According to ωB97M-V//ωB97X-D3(BJ), the gas-phase dissociation IrCp(CO)(NMe3) → IrCp(CO) + NMe3 (remark: not checked against measurements; a ground state's spin is unsure) has a BDE at 0 K of 1.74 eV.